DFT results

O<sub>6</sub>RaSb<sub>2</sub> (P-31m, trigonal) | PBEsol | harmonic average of the effective mass of holes over crystal directions 2.086 m₀ | Voigt–Reuss–Hill shear modulus 40.02 GPa | Young's modulus (Voigt–Reuss–Hill average) 104.7 GPa | elastic modulus C<sub>11</sub> 194.4 GPa | elastic modulus C<sub>12</sub> 92.90 GPa
Sc<sub>3</sub>Si<sub>2</sub> (P4/mbm, tetragonal), As-for-Si substitution (As<sub>Si</sub>), 1 out of 12 | PBEsol | energy of substitution -0.92 eV